DFT results

According to HISS, a mercury substitutional on titanium (Hg$_{Ti}$) in rutile TiO$_2$ (spin state with total moment 0 μB for defect charge +2 and 1 μB for defect charge +1) (remark: one charge is never the lowest (negative U); depends on the cell's size; such values missed their lab check) has an emission width at 0 K (electron capture at charge +2) of 0.67 eV.

At the rev-vdW-DF2 level, an adlayer of atomic N on Al/Cu-terminated η2-CuAl(001) (axes b < c < a) (1.23 nm² cell) (remark: not checked against measurements; the surface itself rearranges; at best metastable in rev-vdW-DF2) shows a mean formation energy per adsorbate (11.4 per nm², against N2(g)) of -0.58 eV and a mean formation energy per adsorbate (12.2 per nm², against N2(g)) of -0.44 eV.

At the PBE0-D3(BJ)/SMD//B3LYP-D4 with no outer waters level, the aqueous half-reaction [WOF5]⁻ + H⁺ + e⁻ ⇌ [WF5(OH)]⁻ (remark: the same calculation in ωB97M-V/SMD missed its lab check; the method's mean absolute error on like measurements is 0.38 V) shows a standard reduction potential vs SHE of -0.54 V.

According to r2SCAN+rVV10, aniline adsorbed on fluorinated α-Al2O3(1-102), with 8.2 terminal F and 8.2 bridging F per nm² (adsorbed as the whole molecule, 0.82 per square nanometre) (remark: the surface is metastable, as it has a lower form; a bond of the surface opens) has a deformation energy of the surface of 1.38 eV, a deformation energy of the adsorbate of 0.13 eV, an interaction energy of the deformed adsorbate and surface of -3.98 eV and a nonlocal dispersion term of the adsorption energy of -0.41 eV.

At the DFT-HSE06 level, a technetium substitutional on magnesium (Tc$_{Mg}$) in B1 MgO (charge +1, spin 1, about D4h symmetry, nucleus: O with 6 Mg at 2.07 to 2.12 Å, 4.69 Å from the atom with the most spin, mean of 16 alike) shows a principal ¹⁷O hyperfine value (smallest in size) of -0.06 MHz, a principal ¹⁷O hyperfine value (middle in size) of -0.07 MHz, a principal ¹⁷O hyperfine value (largest in size) of -0.52 MHz and a core-polarization part of the isotropic ¹⁷O hyperfine coupling of 0.04 MHz.

According to rev-vdW-DF2, an ordered monolayer of the carboxylic acid C12H24O2 (R-COOH → RCOO* + ½ H2, R = undecyl) on (111) face of bare iridium (packing density 3.93 molecules/nm², 1 per supercell) (remark: this kind of calculation missed its lab check) has a monolayer thickness (from the uncoated surface's top atom to the molecules', not counting H) of 12.7 Å.

At the ωB97M-V/SMD//B3LYP-D4 level, SiF$_3$–NHCH$_3$ + H2O (aqueous Si–N cleavage assisted by H$_3$PO$_4$, SiCN cluster model) (3 additional explicit H₂O, etchant at 1 mol L⁻¹, associative reaction path) (remark: this method missed its lab check) shows an electronic energy of the reactant complex relative to the separated reactants of -28.8 kJ/mol, an electronic energy of the first intermediate relative to the separated reactants (adduct) of -52.2 kJ/mol, an electronic energy of the second transition state relative to the separated reactants (2 H transfers) of -41.6 kJ/mol, an electronic energy of the second intermediate relative to the separated reactants (adduct) of -122.7 kJ/mol, an electronic energy of the third transition state relative to the separated reactants (Si-O forms) of -98.3 kJ/mol and an electronic energy of the third intermediate relative to the separated reactants (adduct) of -150.2 kJ/mol.

At the DFT-r2SCAN level, an O atom (bonded to 1 In, 1 Ga and 1 Zn; 3.75 Å from the defect) at interstitial H (charge -1; as a hydroxyl; nearest metals Zn at 2.5 Å, Zn at 2.6 Å, In at 2.7 Å, In at 2.8 Å and In at 3.1 Å) in amorphous In-Ga-Zn-O (In:Ga:Zn = 1:3:6) (remark: not checked against measurements; a learned potential made the glass; metals trap two of the electrons, and in HSE06 such forms are almost never as stable as charge +1; without the cell's charged background, about 0.2 eV higher per unit of positive charge; with the core hole its sign may differ) shows an initial-state O 1s binding-energy shift (relative to its element's mean in the defect-free film) of 0.07 eV and an initial-state O 1s binding-energy shift (relative to the same atom without the defect) of 0.45 eV.

At the DFT-r2SCAN level, cleavage through a sheet of Ta on Cu sites in the (100) plane of Cu (Fm$\bar{3}$m) (Ta areal density 3.92 nm⁻², i.e. 1 per 4 in-plane primitive cells, uncharged cell, interlayer spacing 1.79 Å at the cut) shows a traction (at a rigid opening of 0.25 Å) of 18.8 GPa, a traction (at a rigid opening of 0.45 Å) of 24.5 GPa, a traction (at a rigid opening of 0.61 Å) of 25.6 GPa, a traction (at a rigid opening of 0.65 Å) of 25.5 GPa, a traction (at a rigid opening of 0.9 Å) of 23.1 GPa and a traction (at a rigid opening of 1.4 Å) of 14.9 GPa.

At the finite-field PBEsol level, those unreacted Si-H bonds that were held in place (7 per cell) around the step Si-H* + AlMe3 → Si-AlMe2* + CH4 on Si(100)-(2×1), with one H on each dimer atom (1.2 nm² cell) (remark: not checked against measurements; each bond is taken as a local mode) shows a summed infrared intensity of their stretches (before the step, field normal to the surface) of 95 km/mol.

At the harmonic transition-state theory on rev-vdW-DF2 level, the dissociation of adsorbed CH$_3$OH into CH$_3$O* and H* on Ru(10$\bar{1}$5) bearing 1.2 2,3-dimethyl-1,3-butadiene per nm² (1.69 nm² cell, dmbd: 2,3-dimethylbutadiene) (remark: this method missed its lab check on clean surfaces' barriers; any barrier to entering the layer is left out) shows a log10 of the reaction probability per collision from the gas (300 °C, if the layer doesn't block it) of 0.0.

At the DFT-HSE06 level, a tellurium substitutional on oxygen (Te$_{O}$) in alpha-quartz SiO$_2$ (P3$_2$21) (charge +1, spin 1/2, about C1 symmetry, nucleus: Si with 3 O at 1.59 to 1.60 Å and 1 Te at 2.47 Å, 2.47 Å from the atom with the most spin, mean of 2 alike) (remark: the isotropic part lacks core polarization) shows an isotropic ²⁹Si hyperfine coupling a of 26.7 MHz and an axial ²⁹Si hyperfine coupling b (A∥ = a + 2b) of 1.21 MHz.

According to r2SCAN+rVV10, SiH2(NHtBu)2 adsorbed on hydroxylated bixbyite In2O3(111), with 3.4 bridging OH per nm² (coverage 0.56 per nm², reacted: split into SiC8H21N2 (on O) and H (on O), 1 Si-H bond opened) (remark: not checked against measurements; electrons probably enter the slab's conduction band, so it's sensitive to the cell and method; other products may be lower) has a reactive adsorption energy from the gas (negative if exothermic) of -2.14 eV.

According to rev-vdW-DF2, the SiH$_4$ adsorbate on a tetragonal MoSi$_2$(112) slab with Si termination and a pre-existing Br adlayer of 6.5 atoms nm⁻² (A = 1.24 nm²) (remark: this method missed its lab check on clean surfaces; the surface itself rearranges; the layer has a lower arrangement that the search missed) has an adsorption energy (negative if bound) of -0.22 eV and a change in adsorption energy from the clean surface (positive if weaker) of 0.00 eV.

At the DFT (LDA) level, polar Pca2₁ HfO$_2$ containing Sc on 12.5% of cation sites together with compensating O-site vacancies on 3.12% of O sites (ε$_{xx}$ = ε$_{yy}$ = +2% referred to the polar phase's (001) plane, this phase's own lowest-energy orientation, one SQS realization, Hf$_{28}$Sc$_4$O$_{62}$) (remark: not checked against measurements) shows an energy relative to the polar Pca21 film of -10.9 meV per formula unit.

According to DFT-PBEsol, randomly placed Zr atoms on Ti sites in TiSi$_2$ (Fddd) (Ti-site fraction 19%, overall site fraction 6.2/100) has a density of 4.35 g/cm³ and a volume change from the perfect crystal with as many sites (uncertain by 0.5 points or more) of 3.6 %.